formula  symmetry  system  method  remark  result
Sn2CdLu  P4/nmm  -  PET-OMAD-S (machine-learned potential)  -  C44 30.07 GPa; Poisson's ratio (Hill) 0.325; isotropic aggregate VP 3.294 km s⁻¹; isotropic aggregate VS 1.677 km s⁻¹; θD from elastic constants 195.6 K
RuBa2N2  I4/mmm  -  PBEsol  -  C44 16.92 GPa; Poisson's ratio (Hill) 0.323; isotropic aggregate VP 3.965 km s⁻¹; isotropic aggregate VS 2.026 km s⁻¹; θD from elastic constants 241.9 K
SnZnCdSe4  I-4  -  PET-OMat-S (machine-learned potential)  -  C44 22.58 GPa; Poisson's ratio (Hill) 0.259; isotropic aggregate VP 3.123 km s⁻¹; isotropic aggregate VS 1.781 km s⁻¹; θD from elastic constants 192.9 K
CdCrO2  R-3m  -  PET-OMat-S (machine-learned potential)  -  C44 13.13 GPa; Poisson's ratio (Hill) 0.352
AuBa2LiAs2  P-6m2  -  PET-OMAD-S (machine-learned potential)  -  C44 27.62 GPa; Poisson's ratio (Hill) 0.240; isotropic aggregate VP 3.595 km s⁻¹; isotropic aggregate VS 2.103 km s⁻¹; θD from elastic constants 232.9 K
Hf4Ni4TlInSb2  I-4  -  PET-OMat-S+D3(BJ) (machine-learned potential)  -  C44 73.89 GPa; Poisson's ratio (Hill) 0.249; isotropic aggregate VP 4.637 km s⁻¹; isotropic aggregate VS 2.680 km s⁻¹; θD from elastic constants 335.0 K
RhCu4  I4/m  -  SevenNet-l3i5 (machine-learned potential)  -  C44 69.30 GPa; Poisson's ratio (Hill) 0.385; isotropic aggregate VP 4.863 km s⁻¹; isotropic aggregate VS 2.107 km s⁻¹; θD from elastic constants 305.8 K
MoNbO5  P4/nmm  -  MACE-MPA-0 (machine-learned potential)  -  C44 30.98 GPa; Poisson's ratio (Hill) 0.321; isotropic aggregate VP 5.448 km s⁻¹; isotropic aggregate VS 2.795 km s⁻¹; θD from elastic constants 377.1 K
ZrBa2GeO6  P4/mmm  -  rigid-ion Morse (force field)  -  C44 109.3 GPa; Poisson's ratio (Hill) 0.267; isotropic aggregate VP 6.932 km s⁻¹; isotropic aggregate VS 3.911 km s⁻¹; θD from elastic constants 546.4 K
cuprous aluminum tetrabromide (CuAlBr4)  I-4  in the unit cell of CuGaBr4  PET-MAD-S 1.6 (machine-learned potential)  -  C44 12.20 GPa; Poisson's ratio (Hill) 0.215; isotropic aggregate VP 2.355 km s⁻¹; isotropic aggregate VS 1.418 km s⁻¹; θD from elastic constants 150.6 K
ZrHfSi2As2  P4mm  -  PET-OMAD-S (machine-learned potential)  -  C44 60.05 GPa; Poisson's ratio (Hill) 0.247; isotropic aggregate VP 5.459 km s⁻¹; isotropic aggregate VS 3.162 km s⁻¹; θD from elastic constants 402.6 K
GeRhF6  R-3  -  SevenNet-l3i5 (machine-learned potential)  -  C44 51.35 GPa; Poisson's ratio (Hill) 0.251; isotropic aggregate VP 4.438 km s⁻¹; isotropic aggregate VS 2.559 km s⁻¹; θD from elastic constants 362.8 K
Ni5In  P-62m  -  MACE-MPA-0 (machine-learned potential)  -  C44 60.00 GPa; Poisson's ratio (Hill) 0.326; isotropic aggregate VP 5.059 km s⁻¹; isotropic aggregate VS 2.570 km s⁻¹; θD from elastic constants 370.6 K
Ti2FeN  P63/mmc  -  LDA  doubtful  C44 34.33 GPa; Poisson's ratio (Hill) 0.345; isotropic aggregate VP 7.417 km s⁻¹; isotropic aggregate VS 3.612 km s⁻¹; θD from elastic constants 544.5 K
SnTaCa2O6  R3  -  MACE-MPA-0 (machine-learned potential)  -  C44 34.54 GPa; Poisson's ratio (Hill) 0.315; isotropic aggregate VP 5.171 km s⁻¹; isotropic aggregate VS 2.689 km s⁻¹; θD from elastic constants 370.3 K
AgPt6Fe  P4/mmm  -  EAM (force field)  -  C44 86.83 GPa; Poisson's ratio (Hill) 0.380; isotropic aggregate VP 4.303 km s⁻¹; isotropic aggregate VS 1.895 km s⁻¹; θD from elastic constants 261.2 K
GaAu2CoSc4  R-3m  -  MACE-MPA-0 (machine-learned potential)  -  C44 27.84 GPa; Poisson's ratio (Hill) 0.335; isotropic aggregate VP 4.007 km s⁻¹; isotropic aggregate VS 1.996 km s⁻¹; θD from elastic constants 252.1 K
IrLiSe2  P-3m1  under 4 GPa  PET-OMat-S (machine-learned potential)  -  C44 41.47 GPa; Poisson's ratio (Hill) 0.278; isotropic aggregate VP 4.133 km s⁻¹; isotropic aggregate VS 2.290 km s⁻¹; θD from elastic constants 294.2 K
Pd6ZnHf  P4/mmm  -  PET-OMat-S (machine-learned potential)  -  C44 80.90 GPa; Poisson's ratio (Hill) 0.344; isotropic aggregate VP 4.406 km s⁻¹; isotropic aggregate VS 2.150 km s⁻¹; θD from elastic constants 287.8 K
In6N4PAs  P3m1  -  N12  -  C44 31.19 GPa; Poisson's ratio (Hill) 0.324; empirical-model Hv 5.562 GPa; isotropic aggregate VP 4.730 km s⁻¹; isotropic aggregate VS 2.412 km s⁻¹; θD from elastic constants 303.7 K
ordered Zr3Ga0.5Al0.5  P-6m2  -  MACE-MPA-0 (machine-learned potential)  -  C44 50.00 GPa; Poisson's ratio (Hill) 0.362; isotropic aggregate VP 4.859 km s⁻¹; isotropic aggregate VS 2.260 km s⁻¹; θD from elastic constants 275.6 K
GaNi3  I4/mmm  -  CHGNet 0.3.0 (machine-learned potential)  doubtful: it relaxed to a cell whose proportions differ from the given one's by over 8%  C44 53.84 GPa; Poisson's ratio (Hill) 0.412; isotropic aggregate VP 4.915 km s⁻¹; isotropic aggregate VS 1.898 km s⁻¹; θD from elastic constants 284.8 K
ScHfP2  P4/mmm  -  PET-OMAD-S (machine-learned potential)  -  C44 44.32 GPa; Poisson's ratio (Hill) 0.265; isotropic aggregate VP 5.772 km s⁻¹; isotropic aggregate VS 3.262 km s⁻¹; θD from elastic constants 415.2 K
AlRu4Nb3  R-3m  -  PBEsol  -  C44 41.97 GPa; Poisson's ratio (Hill) 0.399; isotropic aggregate VP 5.727 km s⁻¹; isotropic aggregate VS 2.350 km s⁻¹; θD from elastic constants 321.8 K